compound & system & method & average Cr–C bond length [angstrom] & shortest intermolecular d(O···H) [angstrom] & shortest intermolecular d(C···H) [angstrom] & shortest nonbonded H...H distance between molecules [angstrom] \\
\hline
solid Cr(C12H18)(CO)3 (C12H18 has SMILES Cc1c(C)c(C)c(C)c(C)c1C) & crystalline molecular solid, Pbca phase, Z = 8 per primitive cell & rev-vdW-DF2 & 2.099 & 2.37 & 2.68 & 2.33 \\